DFT results

crystal	symmetry	case	theory	remark	ionization energy [eV]	observed
Ga2BN2P	Imm2	(100)-oriented surface, 8.0 Å thick film	DFT-PBEsol	-	5.37	-
Cd2Hg2ZnSe5	I-4m2	(100) surface, 4.2 Å film	r²SCAN+rVV10	-	5.64	-
MoSTe	Imm2	sheet, 2 layers	DFT (LDA)	-	5.19	-
InGaAs2	P-4m2	(100)-oriented surface, 18.7 Å thick film	AM05	-	4.67	-
Sn2PtS6	C2/m	sheet, 2 layers	rVV10	-	6.45	-
Cd2OS	Cm	(010)-oriented surface, 7.7 Å thick film	DFT-PBEsol	-	5.90	-
Pb2CdSe2Te	Immm	(010)-oriented surface, 6.1 Å thick film	MS-B86bl	-	4.39	-
In2TeS	R3m	2D sheet, 1L	r²SCAN+SOC	doubtful	5.59	-
ZrTeSe4	P2/m	2D sheet, 2 monolayers	DFT (r2SCAN)	-	5.80	-
BiSb2GaTe6	P1	2D sheet, 2 monolayers	DFT (LDA)	-	5.28	-
orthorhombic TlO4Cl	Pnma	(001) surface, 3.7 Å film	hybrid DFT (HSE06)	-	8.37	-
Mg3SSe2	Cc	(010)-oriented surface, 6.2 Å thick film	DFT (LDA)	-	6.10	-
Sr2P	R-3m	(11-20)-oriented surface, 8.9 Å thick film	HISS	-	2.52	-
NaLiBe2As2	P-3m1	(11-20) surface, 9.5 Å film	TASK	-	4.48	-
LaYCu2O4	P-3m1	(11-20) surface, 3.7 Å film	DFT-PBEsol	-	4.42	-
yttrium fluoroselenide (YSeF)	P63/mmc	(11-20)-oriented surface, 3.9 Å thick film	vdW-DF2	-	6.70	-
Na5Cl4Br	C2/m	(110)-oriented surface, 11.4 Å thick film	DFT (r2SCAN)	-	6.62	-
SrSbS2I	P21/m	(110)-oriented surface, 12.6 Å thick film	HISS	-	6.74	-
Ga3Al2SbN3As3	P31m	(10-10)-oriented surface, 15.4 Å thick film	DFT (LDA)	-	4.65	-
Bi2In2Sb2Te9	-	sheet	DFT-PBEsol	-	5.14	-
InGa3AlP5	Cm	(010) surface, 3.9 Å film	DFT-PBEsol	-	5.66	-
LaTaN2O	Pbcm	(010)-oriented surface, 5.6 Å thick film	DFT (r2SCAN)	-	4.59	-
KNaMoO2F4	P4/nmm	(100)-oriented surface, 9.0 Å thick film	DFT (r2SCAN)	-	7.06	-
A-type lanthanum oxide	-	(10-11)-oriented surface, 11.8 Å thick film	DFT-PBEsol	-	2.20	-
hexagonal YH3O3	-	(10-10)-oriented surface, 10.8 Å thick film	DFT (r2SCAN)	-	6.01	-
Si2CGe	C2	(100)-oriented surface, 17.2 Å thick film	DFT-PBEsol	-	4.98	-
lanthanum scandate (LaScO3)	P21/m	(001)-oriented surface, 12.8 Å thick film	DFT-PBEsol	-	5.33	-
mercury sulfide (HgS)	P42/mnm	(100)-oriented surface, 14.3 Å thick film	DFT (r2SCAN)	-	5.73	HgS (phase not stated): ionisation energy 5.9 eV (photoelectric threshold)
Tl2GeF6	Fm-3m	(110) surface, 12.0 Å film	DFT (r2SCAN)	-	8.12	-
Cd2HgS3	Cmc21	(010) surface, 7.2 Å film	TM	-	5.83	-
In3As2Sb	Cmc21	(110)-oriented surface, 13.0 Å thick film	DFT-PBEsol	-	4.82	-
In2Ga3P5	I-4m2	(100)-oriented surface, 5.9 Å thick film	HSEsol+SOC	-	5.63	-